Calculated properties

Bi₁₂GeO₂₀(110) with a BeSe(110) overlayer by r2SCAN+rVV10 → work of separation (WoS) 0.890 J/m^2, minimum atom–atom distance between film and substrate 1.57 Å, interface dipole potential 1.80 eV